Calculated properties

| formula | space group | system | theory | result | experimental value |
|---|---|---|---|---|---|
| 1T-PtSe2 | P-3m1 | under +1.6% of biaxial strain in the (0001) plane | PBE+D3(BJ) | a-axis lattice constant 3.832 angstrom; lattice parameter c 4.716 angstrom | unstrained PtSe2 (trigonal, C6, P-3m1): a = 3.724, c = 5.062 Å |
| YAlO<sub>3</sub> | R-3c, #167 | - | PBEsol | a-axis lattice constant 5.257 angstrom; lattice parameter c 12.60 angstrom | - |
| Zr2TiSnN4Cl4 | Fmm2 | Ta substituting for Zr, 1 in 6 | PBE+D3(BJ) | a-axis lattice constant 6.945 angstrom; unit cell dimension b 8.135 angstrom; lattice parameter c 16.08 angstrom; mean dopant–neighbour distance over the 4 closest atoms 2.025 angstrom; volume change per atom -0.261 % | - |
| Mg<sub>2</sub>Pr | Fd-3m, #227 | substitutional Ca on the Pr site, Ca doping level: 12.5% | PBE | a-axis lattice constant 8.745 angstrom; mean dopant–neighbour distance over the 16 closest atoms 3.687 angstrom; volume change per atom 0.406 % | - |
| In<sub>2</sub>Ga<sub>2</sub>AsSb<sub>3</sub> | Amm2, #38 | - | PBEsol | a-axis lattice constant 4.373 angstrom; unit cell dimension b 8.804 angstrom; lattice parameter c 12.46 angstrom; mass density 5.605 g cm⁻³; average nearest-neighbor distance ⟨d<sub>NN</sub>⟩ 2.621 angstrom; average distance between Ga and its 4 nearest neighbours 2.629 angstrom | - |
| PtTe | R-3m, #166 | - | rev-vdW-DF2 | a-axis lattice constant 3.991 angstrom; lattice parameter c 20.13 angstrom | a = 3.963, c = 19.983 Å (ZrCl type, monoclinic structure described in idealised rhombohedral symmetry, hexagonal axes) |
| W<sub>2</sub>Se<sub>3</sub>Te | P3m1, #156 | substitutional Mo on the W site (next to 3 Se and 3 Te), site fraction 1/8 | rev-vdW-DF2 | a-axis lattice constant 3.359 angstrom; lattice parameter c 13.35 angstrom; mean dopant–neighbour distance over the 6 closest atoms 2.630 angstrom; volume change per atom 0.016 % | - |
| SnSi<sub>3</sub> | R3, #146 | substitutional Al on the Sn site (site 3 of 3), site fraction 1/6 | PBE | a-axis lattice constant 6.958 angstrom; lattice parameter c 20.06 angstrom; mean dopant–neighbour distance over the 4 closest atoms 2.528 angstrom; volume change per atom -1.617 % | - |